DFT results

compound & symmetry & case & method & remark & result \\
\hline
Ag$_2$InGaTe$_4$ & I$\bar{4}$2m, tetragonal & - & r2SCAN+rVV10 & - & mean atomic volume 31.7 A^3/atom \\
PbS$_2$ & I4/mcm, tetragonal & free carriers (electrons) & r2SCAN + SOC & The undoped crystal's own electrons and holes change the coefficient by 10 μV/K or more up to 10¹⁹ per cm³ at 300 K, up to 10¹⁹ at 600 K and up to 10²⁰ at 900 K, and the second set's often at heavier doping and lower temperature too. Those values hang on the gap, and on giving electrons and holes the same relaxation time. r2SCAN usually makes a gap too narrow. HSE06 gives these bands a gap of 0.25 eV & maximum power factor divided by relaxation time at 300 K 6.7 ×10¹⁰ W/(m K² s); maximum power factor divided by relaxation time at 600 K 17 ×10¹⁰ W/(m K² s); maximum power factor divided by relaxation time at 900 K 29 ×10¹⁰ W/(m K² s) \\
BaCaGa$_4$O$_8$ & Imm2, orthorhombic & - & r2SCAN & - & thermal expansion contribution to the band gap temperature coefficient at 300 K -0.04 meV/K; thermal-expansion term of the zero-point band-gap renormalisation -17 meV; band gap shift at 300 K due to zero-point and thermal lattice expansion -24 meV \\
BaMgS$_2$ & Pmmn, orthorhombic & - & r2SCAN+rVV10 & - & vib. free energy (50 K) 35 meV/atom; vib. free energy (100 K) 31 meV/atom; vib. free energy (200 K) 13 meV/atom; vib. free energy (298 K) -15 meV/atom; vib. free energy (600 K) -144 meV/atom; vib. free energy (1000 K) -373 meV/atom \\